DFT results

1. sapphire (Al2O3), gallium–hafnium complex (Ga_Al–Hf_Al), charge 0, spin 1/2, about C3 symmetry, nucleus: Hf with 6 O at 2.04 to 2.09 Å, part of the defect, 2.67 Å from the atom with the most spin: r2SCAN on HSE06 geometries (remark: hardly checked against measurements for such a metal; this charge is never the stable one; the orbital term is left out, and may be large; the isotropic part lacks core polarization) Hf-177 isotropic HFCC 30.4 MHz, dipolar ¹⁷⁷Hf hyperfine coupling constant T (A∥ = a_iso + 2T) 4.99 MHz